Simulation summary

Task: estimate the LAK result for cubic K4Cl3F (Pm-3m) (remark: doubtful: it includes the strain energy of another functional's geometry).
Answer: enthalpy of mixing ΔH_mix from the Fm-3m end members KCl and KF 79.09 meV/atom

Task: estimate the DFT (LDA) result for cubic K4ClF3 (Pm-3m) (remark: doubtful: it includes the strain energy of another functional's geometry).
Answer: enthalpy of mixing ΔH_mix from the Fm-3m end members KCl and KF 117.3 meV/atom